| Compound | System | Theory | ΔE vs. the undeformed cell [meV atom⁻¹] | Axial stress under uniaxial loading (tensile positive) [GPa] |
|---|---|---|---|---|
| bronze-phase titanium dioxide | uniaxial [100] strain of +0.5% | r2SCAN meta-GGA | 0.158 | 1.061 |